Calculated properties

Formula; Symmetry; Functional; Remark; Energy of formation [eV per atom]
Pb4GeSe3Te2; R3m, rhombohedral; optB88-vdW; doubtful: it includes the strain energy of another functional's geometry; -0.44